First-principles data

When a film with its surfaces parallel to the (001) planes of In2Ag6Au3 (≈10-Å-thick layer, indices in the ordered crystal's lattice basis) is calculated with mBEEF (remark: doubtful), the density of states within about 0.2 eV of the Fermi level is 0.284 states/eV per atom.

When the (11-20) surface of rhombohedral Co2RuLa (space group R3m) (d_slab = 6.2 Å) is calculated with r2SCAN meta-GGA, the density of states within about 0.2 eV of the Fermi level is 0.653 states/eV per atom, the spin polarisation near the Fermi level is -21.13 % and the largest spin moment on one atom is 2.074 μB.

When the neutral Li interstitial (Li_{i}) in trigonal GaInCaF6 (space group P312) (27 atoms per supercell) is calculated with r2SCAN meta-GGA, the net spin moment of the cell is 1 μB and the largest spin moment on one atom is 0.127 μB.

We ran SCAN on monoclinic Nb3Hf4C7 (space group C2/m) (remark: doubtful: it includes the strain energy of another functional's geometry) and found that its formation energy is -0.94 eV/atom.

When the (100) surface of tetragonal GaZnAu2Sr (space group I-4m2) (d_slab = 6.4 Å) is calculated with r2SCAN meta-GGA, the mean distance to the nearest neighbour is 2.720 Å, the distance between the film's outermost nuclei is 4.354 Å and the shortest distance between two atoms is 2.552 Å.

We ran DFT-LDA on S at the As position (SAs) (site 3 of 4) in trigonal ordered In1.5Al1.5NAs2 (space group P3m1) (substituted fraction x = 1/12) (remark: doubtful: it includes the strain energy of another functional's geometry) and found that its substitution energy is -1.05 eV.

We ran r2SCAN meta-GGA on the (100) surface of InAlPAs (space group Pmn21) (10.2 Å film) and found that its mean distance to the nearest neighbour is 2.414 Å, its distance between the film's outermost nuclei is 8.673 Å and its shortest distance between two atoms is 2.307 Å.

We ran r2SCAN meta-GGA on a film with its surfaces parallel to the (110) planes of Al4Ni3Ru2Ti (roughly 8 Å in thickness, outermost Al sites occupied by Ag) and found that its calculated band gap is 0.00 eV.

When the (010) surface of monoclinic Y3CeS6 (space group P2_1/m) (d_slab = 7.8 Å) is calculated with DFT (PBEsol), the density of states within about 0.2 eV of the Fermi level is 0.821 states/eV per atom and the largest spin moment on one atom is 0.868 μB.

We ran vdW-DF-cx on the (110) surface of L21 AlFe2Mn (d_slab = 4.0 Å) (remark: not the ground state) and found that its net magnetic moment is 0.69 μB/atom.

We ran HSE06+D3(BJ) on the neutral H interstitial (H_{i}) in trigonal MoTiW2S8 (space group P3m1) (48 atoms per supercell) and found that its density of states within about 0.4 eV of the Fermi level is 0.098 states/eV per atom.

We ran r2SCAN+rVV10 on a neutral vacancy on the Hf sublattice (VHf) in tetragonal Ni2RhHf (space group P4/mmm) (vs. pure elements, 32 atoms/cell) and found that its formation energy is 5.30 eV.

When the (100) surface of tetragonal ZnBeGe2As4 (space group I-4) (d_slab = 11.0 Å) is calculated with DFT (PBEsol), the ionization energy is 5.07 eV.

We ran PBEsol+SOC on AuBe5-type Pt5U and found that its density of states within about 0.4 eV of the Fermi level is 1.231 states/eV per atom, its largest spin moment on one atom is 0.360 μB and its largest orbital moment on one atom, in size is 0.514 μB.

We ran TASK on Ga at the Mg position (GaMg) in cubic MgO (space group Fm-3m) (12.5% Ga doping) (remark: doubtful) and found that its net spin moment of the cell is 0.915 μB and its largest spin moment on one atom is 0.394 μB.

We ran DFT (PBEsol) on Sc at the Hf position (ScHf) (site 2 of 3) in trigonal NbTa2Hf3C6 (space group P3m1) (substituted fraction x = 1/9) and found that its density of states within about 0.4 eV of the Fermi level is 0.256 states/eV per atom.

We ran PBEsol+DMFT on tetragonal ZnCoIr2 (space group P4mm) and found that its largest lasting moment of a d shell in the paramagnet is 0.467 μB, its largest instantaneous moment of a d shell is 1.492 μB and its mass enhancement of the quasiparticles is 1.437.

We ran DFT-LDA on B substituting for C (3-fold site) in Y2Cr2C3 (space group C2/m) (1 in 12) and found that its density of states within about 0.4 eV of the Fermi level is 0.625 states/eV per atom.

We ran DFT (PBEsol) on tetragonal Al2AgNi3 (space group P4/mmm) and found that its density of states within about 0.4 eV of the Fermi level is 0.479 states/eV per atom, its shear modulus (Hill average) is 64.34 GPa, its Young's modulus (Hill average) is 171.0 GPa, its elastic constant C11 is 213.0 GPa, its elastic constant C12 is 137.7 GPa and its elastic constant C13 is 150.2 GPa.

We ran PET-OMat-S (machine-learned potential) on neutral La on the Mn site (LaMn) in hexagonal Rh3Mn2La (space group P6/mmm) (vs. pure elements, 36 atoms/cell) and found that its formation energy is 0.22 eV.

We ran HSE06 hybrid DFT on Nb3CrFe8 (space group Cm) (remark: doubtful: the cell isn't fully relaxed) and found that its density of states within about 0.4 eV of the Fermi level is 0.540 states/eV per atom, its spin polarisation near the Fermi level is -12.02 % and its largest spin moment on one atom is 3.743 μB.

When the (100) surface of triclinic SnCsSe3 (space group P-1) (d_slab = 17.7 Å) is calculated with TM, the ionization energy is 5.15 eV.

We ran evGW@r2SCAN on monoclinic GaCsO2 (space group C2/m) and found that its calculated band gap is 4.19 eV.

We ran r2SCAN+rVV10 on a neutral vacancy on the N sublattice (VN) (site 2 of 3) in monoclinic Ti7CN6 (space group C2/m) (42 atoms per supercell) and found that its density of states within about 0.4 eV of the Fermi level is 0.388 states/eV per atom.